Formula & Space group & Case & Functional & Remark & Result \\
\hline
β-barium orthotitanate & - & Rh$_{Ti}$ defect, 1 out of 4 & SCAN0 & - & calculated HOMO-LUMO energy gap ΔE$_{HL}$ 3.158 eV; net magnetic moment of the simulation cell (spin only) 1 μB; maximum atom-resolved spin moment 0.591 μB \\
Li2FeBr4 & Cmmm & neutral Br vacancy (4-fold site), 28-atom cell & HSE06 hybrid DFT & - & calculated HOMO-LUMO energy gap ΔE$_{HL}$ 0.205 eV; net magnetic moment of the simulation cell (spin only) 15 μB; maximum atom-resolved spin moment 3.556 μB \\
In$_5$AlAs$_2$Sb$_4$ & #1 & - & r²SCAN+D3(BJ) & - & calculated HOMO-LUMO energy gap ΔE$_{HL}$ 0.038 eV \\
Ge$_7$S$_2$SeTe$_4$ & #8 & Bi$_{Te}$ defect (site 4 of 4), 1 out of 12 & DFT (PBEsol) & - & calculated HOMO-LUMO energy gap ΔE$_{HL}$ 0.000 eV \\
chalcopyrite cadmium tin arsenide & - & Al$_{Cd}$ defect, 1 out of 8 & DFT-LDA & - & calculated HOMO-LUMO energy gap ΔE$_{HL}$ 0.000 eV \\
Rb$_2$ZnAsH & #11 & Ga$_{Zn}$ defect, 1 out of 6 & r²SCAN+D3(BJ)-ATM & - & calculated HOMO-LUMO energy gap ΔE$_{HL}$ 0.799 eV \\
In$_2$Ga$_5$Sb$_7$ & #119 & Si$_{Ga}$ defect (site 1 of 3), 1 out of 10 & r²SCAN+rVV10 & - & calculated HOMO-LUMO energy gap ΔE$_{HL}$ 0.000 eV \\
Rb$_2$SeF$_4$Br$_2$ & #139 & neutral V$_{Br}$ defect, 36-atom simulation cell & HSE06 hybrid DFT & - & calculated HOMO-LUMO energy gap ΔE$_{HL}$ 1.919 eV; net magnetic moment of the simulation cell (spin only) 1 μB; maximum atom-resolved spin moment 0.285 μB \\
pyrite-type palladium pernitride & - & Ta$_{Pd}$ defect, 1 out of 16 & r²SCAN+D3(BJ)-ATM+SOC & - & calculated HOMO-LUMO energy gap ΔE$_{HL}$ 0.000 eV \\
SrSi2-type barium disilicide & - & Ni$_{Si}$ defect, 1 out of 16 & HSE06 hybrid DFT & doubtful: a missing or small moment may come from starting with too little spin, or none & calculated HOMO-LUMO energy gap ΔE$_{HL}$ 0.000 eV \\
Ag$_2$Te$_2$Se & #2 & neutral V$_{Te}$ defect (3-fold site), 30-atom simulation cell & HSE06 hybrid DFT & - & calculated HOMO-LUMO energy gap ΔE$_{HL}$ 0.000 eV \\
Mg3BN3 & P63/mmc & Se substituting for B, 1 in 8 & HSE06 hybrid DFT & - & calculated HOMO-LUMO energy gap ΔE$_{HL}$ 1.473 eV; net magnetic moment of the simulation cell (spin only) 1 μB; maximum atom-resolved spin moment 0.184 μB \\
Ge$_2$Si & #1 & P$_{Ge}$ defect (site 2 of 8), 1 out of 16 & DFT-LDA & - & calculated HOMO-LUMO energy gap ΔE$_{HL}$ 0.000 eV \\
Al6P2As3Sb & P3m1 & Sn substituting for As (site 3 of 3), 1 in 9 & DD-RSH-CAM & - & calculated HOMO-LUMO energy gap ΔE$_{HL}$ 0.000 eV \\
Hf3Zr2Se10 & - & neutral Se vacancy (site 3 of 5) in a sheet, 30-atom cell & HSEsol & - & calculated HOMO-LUMO energy gap ΔE$_{HL}$ 0.000 eV \\
InAl$_7$As$_8$ & #25 & neutral As$_{Al}$ defect (site 3 of 5), 32-atom simulation cell & HSE06 hybrid DFT & - & calculated HOMO-LUMO energy gap ΔE$_{HL}$ 0.327 eV \\